Calculated properties

Formula & Space group & Functional & G [GPa] & Modulus of elasticity in tension [GPa] & observed \\
\hline
rhombohedral Rb₂Ca(CO₃)₂ & R3̄m, #166 & r2SCAN+rVV10 & 22 & 57 & - \\
tetragonal Hf₂MoAl & P4/mmm, #123 & r2SCAN & 66 & 170 & - \\
NiFe2O4 & P4122 & r2SCAN+U & 75 & 201 & NiFe2O4 (Fd-3m): shear modulus = 73.4 GPa (polycrystal, 298 K), Young's modulus = 180 GPa \\
monoclinic Ti₈O₉ & C2/m, #12 & r2SCAN & 100 & 257 & - \\
triclinic K₁₁In₆Bi₉ & P1̄, #2 & r2SCAN+rVV10 & 12 & 31 & - \\
BaVSi2O7 & Cmcm & r2SCAN+U & 55 & 140 & - \\
rhombohedral Li₂Mg₃Si₂ & R3m, #160 & r2SCAN+rVV10 & 45 & 104 & - \\
rhombohedral Hf₂Mn₃Ir & R3̄m, #166 & r2SCAN & 89 & 219 & - \\